Computed values

Crystal, Symmetry, Theory, Result, experimental value
BrNa, "P4_2/mnm, #136", MS1, formation energy -1.7 eV/atom, "BrNa (B1, Fm-3m): formation enthalpy -361.4 kJ/mol (298 K)"
ordered Ta0.125Nb0.875, "P4/mmm, #123", PBEsol, volume 18 Å³/atom, -
Br3Zn, "C2, #5", PBEsol, density 3.875 g/cm³; mean distance to the nearest neighbour 2.425 Å; lattice constant a 11.73 Å; lattice constant b 5.826 Å; β of the conventional cell 122.4 °; mean distance from the Zn site to its 4 nearest neighbours 2.409 Å, -
cristobalite-type NOP, "I2_12_12_1, #24", PBEsol, calculated band gap 5.1 eV, -